{"compound": "gaseous GeO(OH)", "system": "name: hydroxooxogermanium", "method": "ωB97M-V//ωB97X-D3(BJ)", "remark": "spin-contaminated", "Ge 4s AO contribution to the ionized MO (vertical ionization) [%]": 39, "Ge 4p AO contribution to the ionized MO (vertical ionization) [%]": 27, "O 2p AO contribution to the ionized MO (vertical ionization) [%]": 26, "RMS radius of the orbital vacated by vertical ionization [Å]": 1.6}